Ti2V2O9 in R-3m was studied in r2SCAN, where its ΔEf equals -2.83 eV atom⁻¹.

Within r2SCAN+U, LiAgFe₂O₄ in P-3m1 is found to have a ΔEf of -1.54 eV atom⁻¹.

Within r2SCAN, PbW₃O₉ in Cmcm is found to have a ΔEf of -2.16 eV atom⁻¹.

Within r2SCAN+rVV10, Rb2ZrSnS4 in C2/c is found to have a ΔEf of -1.43 eV atom⁻¹.

Within r2SCAN+rVV10, Li3La3Bi4 in I-43d is found to have a ΔEf of -0.89 eV atom⁻¹.

Ba₂GaO₃Cl in P4/nmm was studied in r2SCAN+rVV10, where its ΔEf equals -2.74 eV atom⁻¹.

NiCr₂TcO₆ in R3 was studied in r2SCAN+U, where its ΔEf equals -1.94 eV atom⁻¹.

Eu2SeF2 in P-3m1 was studied in r2SCAN+rVV10, where its ΔEf equals -3.39 eV atom⁻¹.

Within r2SCAN, Al₂CrSe₄ in C2/m is found to have a ΔEf of -0.90 eV atom⁻¹.

Within r2SCAN+rVV10, ScPtP in F-43m is found to have a ΔEf of -1.22 eV atom⁻¹.

BiBO₃ in R3c was studied in HSE06, where its ΔEf equals -1.85 eV atom⁻¹.

ZrNi₄B₂ in P4₂/mnm was studied in r2SCAN, where its ΔEf equals -0.48 eV atom⁻¹.

FeVMoO₇ in P-1 was studied in r2SCAN, where its ΔEf equals -2.12 eV atom⁻¹.

Gd₄Te₇ in P-4m2 was studied in r2SCAN+rVV10, where its ΔEf equals -1.49 eV atom⁻¹.

Within r2SCAN, La₃Sn₂Si in Cmcm is found to have a ΔEf of -0.84 eV atom⁻¹.

Within r2SCAN, cubic Na₃PSe₄ in I-43m is found to have a ΔEf of -0.91 eV atom⁻¹.

Within r2SCAN, CeCo3B2 in P6/mmm is found to have a ΔEf of -0.39 eV atom⁻¹.

Within r2SCAN, NaVO(PO₄) in Cc is found to have a ΔEf of -2.56 eV atom⁻¹.

As measured, TlI (Cmcm) has a formation enthalpy of -29.6 kcal/mol (single crystal, 298 K). Within r2SCAN, TlI in P63/mmc is found to have a ΔEf of -0.73 eV atom⁻¹.

Within r2SCAN+U+rVV10, Tl3CrCl5 in P4bm is found to have a ΔEf of -1.20 eV atom⁻¹.

Within r2SCAN, zircon ScVO₄ is found to have a ΔEf of -3.14 eV atom⁻¹.

Within HSE06, Cs₂SbF₅ in I4mm is found to have a ΔEf of -2.66 eV atom⁻¹.

Within r2SCAN, RbEuAs₂O₇ in P1 is found to have a ΔEf of -1.97 eV atom⁻¹.

Within r2SCAN, LiAsSe in P2/c is found to have a ΔEf of -0.72 eV atom⁻¹.